Simulation summary

1. Sr2IrAuC (P4/mmm): LDA average DOS within approximately ±0.2 eV of the Fermi level 0.347 states/eV per atom
2. CaInCrF6 (P312): r²SCAN elastic stiffness constant C33 27.92 GPa, elastic stiffness constant C44 9.62 GPa, maximum spin magnetic moment on a single atom 2.558 μ_B, isotropic Poisson ratio (VRH) 0.374, longitudinal acoustic velocity (polycrystalline average) 3.641 km/s, polycrystalline transverse sound velocity 1.631 km/s
3. Ti4Al3 (I4/mmm), on the lattice of V4Al3: LDA average DOS within approximately ±0.2 eV of the Fermi level 1.333 states/eV per atom
4. ScInGe₂O₇ (C2, no. 5): SCAN calculated VBM–CBM gap 3.56 eV
5. SnF4 (I-43m): r2SCAN+D3(BJ) (remark: doubtful: two programs disagree under rVV10) calculated VBM–CBM gap 3.28 eV
6. Heusler Co2MnTi (Fm-3m): LDA magnetic moment 1.18 μB per atom
7. CrZrN (P4/nmm, no. 129): PBEsol+DMFT largest screened d-shell local moment in the paramagnetic phase 0.415 μ_B, maximum short-time (τ = 0) d-shell moment 2.059 μ_B, quasiparticle mass enhancement 1/Z 1.427
8. Li₇O₂Cl₃ (I4/mmm, no. 139): r²SCAN (remark: doubtful) reciprocal of the direction-averaged inverse hole effective mass 1.660 m₀
9. HgCs₂ClBr₃ (Immm, no. 71), ε_biax = -1% in the (100) plane: HSE06 calculated smallest valence-to-conduction band gap at the same k-point 3.149 eV
10. Ca₃Se₂Te (P3̄m1, no. 164), under 1 GPa: LDA volume 25.7 Å³/atom
11. WTaAs₂ (Imm2, no. 44): PBEsol (remark: without LO-TO splitting) top zone-centre optical mode 281 1/cm
12. GaAlY₆N₂ (Fm3̄m, no. 225): MACE-MPA-0 (machine-learned potential) volume 21.7 Å³/atom
13. BiFe₂SbO₈ (Immm, no. 71), [100] axis strained by +2.4%, remaining dimensions unchanged: r²SCAN calculated VBM–CBM gap 0.46 eV
14. CuAuHf₂ (P4/mmm, no. 123): WC average DOS within approximately ±0.2 eV of the Fermi level 1.121 states/eV per atom, mean Fermi speed 2.698 10⁵ m/s
15. PtAuBi3 (P21/m), on the lattice of NiAuBi3: HSE06 calculated VBM–CBM gap 0.00 eV
16. Ga₅InAs₆ (P3m1, no. 156): PBEsol Voigt–Reuss–Hill shear modulus 37.84 GPa, Young's modulus E in the Hill approximation 94.99 GPa, elastic stiffness constant C11 120.6 GPa, elastic stiffness constant C12 40.33 GPa, elastic stiffness constant C13 31.96 GPa, elastic stiffness constant C33 131.7 GPa